{"compound": "Si(111) with a full top-site F termination (one F per top Si atom) after adsorbing 1.7 F per nm²", "system": "periodic surface cell, 1.15 nm² in area", "method": "r²SCAN+rVV10", "remark": "a rebuilt layer, which a real surface needn't reach", "mean net atomic charge (Bader) before modification, surface Si that gains 1 added F neighbors [e]": 0.88, "post-modification mean Bader charge of surface Si bound to 1 added F [e]": 1.60, "⟨d(Si–Si)⟩ of the intact back bonds before modification for surface Si bonded to 1 of the added F atoms [Å]": 2.345, "average length of the unbroken Si–Si back bonds after surface modification, for surface Si atoms with 1 added F attached [Å]": 2.337}
{"compound": "Ru adatom on freestanding h-BN (monolayer) with a Stone-Wales bond-rotation defect", "system": "as adsorbed, bottom-side approach", "method": "r²SCAN+rVV10", "remark": "the atom heals the defect", "q_Bader(Ru) [e]": -0.21, "shortest ruthenium–boron distance [Å]": 1.95}
{"compound": "Al_W substitutional defect at the coincidence-site interface of tetragonal-phase WSi2(110) and N-terminated TiN(111)", "system": "1 solute per 0.71 nm², 4:9 surface unit cell match, twist angle 0.2°, TiN strain 1.2% and 0.4%", "method": "r²SCAN", "remark": "not checked against measurements; an idealized interface, with no sites tried inside the TiN; the fracture surfaces are metastable", "energy to move a solute from a substitutional site in bulk WSi2 to the WSi2 fracture surface (negative if bound) [eV]": -4.75}
{"compound": "aqueous species Au(C2H7NO)2(H2O)³⁺", "system": "square planar, singlet, ligand bound by 1 alcohol OH and 2 amine N, protonated at alcohol O and coordinated alcohol O; ligand, in any protonation state: ethanolamine", "method": "B3LYP-D4/C-PCM with no outer waters", "Au–N(amine) bond length [Å]": 2.040, "bond length between gold and the ligand's alcohol OH [Å]": 2.059, "d(Au–OH2) [Å]": 2.039}